Computed values

1. NaIn5Se8 (#216): r²SCAN+rVV10 ρ_calc 5.45 g/cm^3, decomposition energy ΔEd (compound minus competing phases) 28 meV per atom, atomization energy per atom 3.31 eV atom⁻¹
2. Ta2CoC MAX phase: r2SCAN meta-GGA ρ_calc 13.48 g/cm^3, decomposition energy ΔEd (compound minus competing phases) 228 meV per atom, atomization energy per atom 7.36 eV atom⁻¹, total density of states (TDOS) at EF 0.53 per eV per atom
3. Ac2NiVO6 (R-3): r²SCAN+U ρ_calc 8.82 g/cm^3, decomposition energy ΔEd (compound minus competing phases) -8 meV per atom
4. Lu2Ti2O5Se2 (Cmmm): r2SCAN meta-GGA ρ_calc 6.01 g/cm^3, decomposition energy ΔEd (compound minus competing phases) 16 meV per atom, atomization energy per atom 6.41 eV atom⁻¹
5. PbCu6O8 (#225): r2SCAN meta-GGA ρ_calc 6.04 g/cm^3, decomposition energy ΔEd (compound minus competing phases) 5 meV per atom, atomization energy per atom 4.06 eV atom⁻¹ [experiment: density 6.1 g/cm³ (murdochite, calculated from unit cell, X-ray)]
6. K2Tl2Ni3Cl10 (#12): r²SCAN+U ρ_calc 3.99 g/cm^3, decomposition energy ΔEd (compound minus competing phases) 9 meV per atom
7. Sn2P2S6 (P21/c): r²SCAN+rVV10 ρ_calc 3.56 g/cm^3, decomposition energy ΔEd (compound minus competing phases) -23 meV per atom, atomization energy per atom 3.67 eV atom⁻¹ [experiment: Sn2P2S6 (Pc): density 3.56 g/cm³]
8. La(OH)3 (P1): r²SCAN+D4 ρ_calc 4.37 g/cm^3, decomposition energy ΔEd (compound minus competing phases) 83 meV per atom [experiment: La(OH)3 (hexagonal, P63/m): density 4.445 g/cm³]
9. Lu2YHfN4 (#123): r2SCAN meta-GGA ρ_calc 10.68 g/cm^3, decomposition energy ΔEd (compound minus competing phases) -12 meV per atom, atomization energy per atom 6.79 eV atom⁻¹, total density of states (TDOS) at EF 0.14 per eV per atom
10. Ta9B3As5Te2 (P3m1): r²SCAN+rVV10 ρ_calc 11.83 g/cm^3, decomposition energy ΔEd (compound minus competing phases) 23 meV per atom, atomization energy per atom 6.69 eV atom⁻¹, total density of states (TDOS) at EF 0.26 per eV per atom
11. FeSbO3 (#54): r2SCAN meta-GGA ρ_calc 5.42 g/cm^3, decomposition energy ΔEd (compound minus competing phases) 43 meV per atom, atomization energy per atom 4.65 eV atom⁻¹
12. ScZnGa (#194): r2SCAN meta-GGA ρ_calc 5.76 g/cm^3, atomization energy per atom 3.36 eV atom⁻¹, total density of states (TDOS) at EF 0.58 per eV per atom
13. BeTiN2 (#156): DFT (PBE) ρ_calc 3.94 g/cm^3, atomization energy per atom 6.10 eV atom⁻¹
14. Li2LuScO4 (#13): r2SCAN meta-GGA ρ_calc 5.71 g/cm^3, decomposition energy ΔEd (compound minus competing phases) 65 meV per atom, atomization energy per atom 6.01 eV atom⁻¹
15. BaCoRuH6 (Cc): r2SCAN meta-GGA ρ_calc 5.13 g/cm^3, atomization energy per atom 3.26 eV atom⁻¹
16. ThNBr (P4/nmm): vdW-DF-cx ρ_calc 8.73 g/cm^3, decomposition energy ΔEd (compound minus competing phases) -313 meV per atom
17. ScTaC2 (R-3m): DFT (PBE) ρ_calc 8.83 g/cm^3, atomization energy per atom 7.69 eV atom⁻¹, total density of states (TDOS) at EF 0.14 per eV per atom
18. K3P7S19 (P21): r²SCAN+rVV10 ρ_calc 2.23 g/cm^3, decomposition energy ΔEd (compound minus competing phases) 19 meV per atom, atomization energy per atom 3.45 eV atom⁻¹
19. Mg2Ru5Sn3 (#166): r2SCAN meta-GGA ρ_calc 9.62 g/cm^3, decomposition energy ΔEd (compound minus competing phases) 11 meV per atom, atomization energy per atom 4.62 eV atom⁻¹, total density of states (TDOS) at EF 0.85 per eV per atom
20. Cs2CeHgI6 (#225): r²SCAN+U ρ_calc 4.52 g/cm^3, decomposition energy ΔEd (compound minus competing phases) 101 meV per atom, total density of states (TDOS) at EF 0.17 per eV per atom
21. Cd2SiS4 (#82): r2SCAN meta-GGA ρ_calc 3.89 g/cm^3, atomization energy per atom 3.44 eV atom⁻¹
22. RbNbO(AsO4)Cl (#129): r2SCAN meta-GGA ρ_calc 3.52 g/cm^3, decomposition energy ΔEd (compound minus competing phases) 10 meV per atom, atomization energy per atom 4.97 eV atom⁻¹
23. YFeC (#139): r2SCAN meta-GGA ρ_calc 5.21 g/cm^3, decomposition energy ΔEd (compound minus competing phases) 144 meV per atom, atomization energy per atom 5.63 eV atom⁻¹, total density of states (TDOS) at EF 0.63 per eV per atom
24. LiRuF6 (#148): r²SCAN+rVV10 ρ_calc 3.95 g/cm^3, decomposition energy ΔEd (compound minus competing phases) -102 meV per atom, atomization energy per atom 4.06 eV atom⁻¹